detailed balance with unit sticking on r²SCAN+rVV10//rev-vdW-DF2 run on Al(C2H5)2(dmap) adsorbed on Al/Cu-terminated θ-CuAl2(101), dmap: 1-dimethylamino-2-propoxide (remark: the same calculation in rev-vdW-DF2 missed its lab check on binding energies) finished: base-10 logarithm of the desorption rate constant in s⁻¹ at 200 °C = 0.1, base-10 logarithm of the desorption rate constant in s⁻¹ at 300 °C = 3.3, base-10 logarithm of the desorption rate constant in s⁻¹ at 400 °C = 5.5